Calculated properties

Compound & Symmetry & Case & Method & Remark & Substitution energy [eV] \\
\hline
Ga$_4$CuAu$_3$Sr$_2$ & No. 21 & Ge$_{\mathrm{Ga}}$ (site 1 of 3), 1 out of 12 & HSE06 & doubtful: it includes the strain energy of another functional's geometry & 0.27 \\
TlCaI$_3$ & - & Cd$_{\mathrm{Tl}}$ in a sheet, 1 out of 6 & PET-OMat-S+D3(BJ) (machine-learned potential) & - & 1.35 \\
enargite-type Cu$_3$SbS$_4$ & - & Pd$_{\mathrm{Sb}}$, 1 out of 4 & HSE06 & doubtful: it includes the strain energy of another functional's geometry & 1.98 \\
CuPd$_7$P$_2$ & No. 69 & Au$_{\mathrm{Pd}}$ (12-fold site), 1 out of 21 & r2SCAN & - & 0.04 \\
A15-type V$_3$Ge & - & Sb$_{\mathrm{Ge}}$, 1 out of 8 & LDA & doubtful: it includes the strain energy of another functional's geometry & 0.63 \\
Cu2ZnGeTe4 & I-4 & B substituting for Zn, 1 in 5 & r2SCAN & - & 2.65 \\
AuCuRb$_2$Cl$_2$Br$_4$ & No. 139 & Te$_{\mathrm{Br}}$, 1 out of 12 & SOGGA & doubtful: it includes the strain energy of another functional's geometry & 2.03 \\
Au$_2$Nb & No. 191 & Li$_{\mathrm{Au}}$, 1 out of 18 & PBEsol & - & -0.19 \\
Al$_{12}$Mo & No. 204 & Nb$_{\mathrm{Mo}}$, 1 out of 4 & r²SCAN+SOC & doubtful & 0.55 \\
Bi$_4$ScSbTe$_9$ & No. 8 & Pb$_{\mathrm{Bi}}$ (site 3 of 4), 1 out of 12 & r²SCAN+rVV10+SOC & doubtful: it includes the strain energy of another functional's geometry & -0.05 \\
Zn$_2$HfY & No. 123 & Hg$_{\mathrm{Zn}}$, 1 out of 16 & r²SCAN+rVV10 & - & 0.07 \\
CuSbTe & P213 & Se substituting for Te, 1 in 8 & r2SCAN & - & -0.24 \\
GaTi$_2$N & No. 194 & Sn$_{\mathrm{Ga}}$, 1 out of 8 & r²SCAN+rVV10 & - & 0.40 \\
Ga$_4$NiSc & No. 11 & Pb$_{\mathrm{Ga}}$ (2-fold site), 1 out of 16 & PBEsol & - & 1.21 \\
titanium disilicide & No. 15 & Ta$_{\mathrm{Ti}}$, 1 out of 10 & vdW-DF-cx & doubtful: it includes the strain energy of another functional's geometry & 0.79 \\
CuScGe & No. 157 & Al$_{\mathrm{Ge}}$ (next to 3 Cu and 6 Sc), 1 out of 9 & r²SCAN+SOC & doubtful: it includes the strain energy of another functional's geometry & 1.36 \\
Al$_3$B$_3$As$_4$Sb$_2$ & No. 156 & P$_{\mathrm{As}}$ (site 2 of 4), 1 out of 12 & LDA & doubtful: it includes the strain energy of another functional's geometry & -0.01 \\
Ga$_4$InAs$_3$Sb$_2$ & No. 160 & Pb$_{\mathrm{Ga}}$ (next to 3 As and 1 Sb), 1 out of 12 & PBEsol & doubtful: it relaxed to a cell whose proportions differ from the given one's by over 8% & 1.05 \\
YBa$_3$Sb$_3$ & No. 15 & Ca$_{\mathrm{Ba}}$ (4-fold site), 1 out of 12 & HSE06 & - & 0.41 \\
TiGeO$_4$ & No. 26 & Se$_{\mathrm{O}}$ (next to 2 Ge and 1 Ti), 1 out of 16 & HSE06 & doubtful: it includes the strain energy of another functional's geometry & 2.83 \\
Ni$_4$Ti$_3$Si$_4$ & No. 12 & Zr$_{\mathrm{Ti}}$ (6-fold site), 1 out of 9 & r²SCAN+rVV10 & - & -0.68 \\
C15 Co$_2$Ti & No. 227 & Ga$_{\mathrm{Ti}}$, 1 out of 8 & r2SCAN & - & 0.61 \\
AgInGeS4 & I-4 & P substituting for S, 1 in 20 & MACE-MPA-0 (machine-learned potential) & - & 1.30 \\
orthorhombic silicon disulfide & No. 72 & Ru$_{\mathrm{Si}}$, 1 out of 16 & PET-OMat-S (machine-learned potential) & doubtful: it includes the strain energy of another functional's geometry & 3.03 \\
AlZn$_2$Rh$_4$Hf & No. 123 & Pt$_{\mathrm{Rh}}$, 1 out of 16 & BEEF-vdW & - & -0.12 \\
Zr3Au2Al & Fd-3m & Ti substituting for Zr, 1 in 12 & LDA & doubtful: it includes the strain energy of another functional's geometry & 0.39 \\
InGaZnO4 & R3m & Mg substituting for Ga, 1 in 4 & r²SCAN+rVV10 & - & 0.24 \\
AlAgGeO$_4$ & No. 82 & Zn$_{\mathrm{Al}}$, 1 out of 5 & PBEsol & - & 5.32 \\
Re$_3$As$_7$ & No. 229 & Sb$_{\mathrm{As}}$ (next to 1 As and 3 Re), 1 out of 28 & OFR2 & doubtful: it includes the strain energy of another functional's geometry & 0.46 \\
aluminum nitride & - & Se$_{\mathrm{N}}$, 1 out of 24 & PBEsol & - & 5.78 \\
CaZn2Si2 & I4/mmm & Al substituting for Si, 1 in 10 & PET-OMat-S (machine-learned potential) & - & 0.03 \\
SnBa$_3$O & No. 74 & N$_{\mathrm{O}}$, 1 out of 6 & HSE06 & - & 4.36 \\